Computed values

SevenNet-l3i5 (machine-learned potential) run on Sn2InNi3 (R32, #155) finished: incompressibility = 111 GPa
GGA-PBEsol run on Hg3CdMgSe5 (R3m, #160) finished: incompressibility = 50 GPa
GGA-PBEsol run on Zn3CdSTe3 (Cm) finished: incompressibility = 53 GPa
SevenNet-l3i5 (machine-learned potential) run on K2CsBr3 (Immm, #71) finished: incompressibility = 12 GPa
GGA-PBEsol run on GaRhCuTi (F-43m, #216) finished: incompressibility = 182 GPa
SevenNet-0 (machine-learned potential) run on GaCaAsO (P6_3mc, #186) finished: incompressibility = 47 GPa
rVV10 run on KHI2 (C2/c, #15) finished: incompressibility = 11 GPa
HSE run on RuC2 (Immm) finished: incompressibility = 283 GPa
PET-OMAD-S (machine-learned potential) run on Zn2Ca2SiGe (P-6m2, #187) finished: incompressibility = 54 GPa
GGA-PBEsol run on Pd4VTa5 (Cmmm, #65) (remark: doubtful: it relaxed to a cell whose proportions differ from the given one's by over 8%) finished: incompressibility = 215 GPa
PET-OMAD-S (machine-learned potential) run on Y2RbCsSe4 (P-6m2, #187) finished: incompressibility = 37 GPa
GGA-PBEsol run on ZrAg3KSe4 (P-43m, #215) finished: incompressibility = 35 GPa